At the PBE+D3(BJ) level, a neutral In-on-Te antisite (next to 3 Ga) in InGa3Te2Se2 [P3m1] (32-atom cell) shows an average displacement of first-nearest-neighbor atoms away from the defect site of -0.196 Å and a largest displacement of a host atom of 0.198 Å.
According to PBEsol, the (11-20) surface of GaAlN2 [P3m1] (4.7 Å film) has an ionization potential of 5.52 eV.
According to RPBE, the (001) surface plane of pyrite PdSe₂ (6.1 Å film) has an electronic density of states near the Fermi level (within about 0.2 eV) of 0.241 states/eV per atom.
According to MACE-MPA-0 (machine-learned potential), In substituting for Sn in NbSnS4 [P-3m1] (1 in 4) (remark: doubtful: it includes the strain energy of another functional's geometry) has a substitution energy E_sub of 0.30 eV.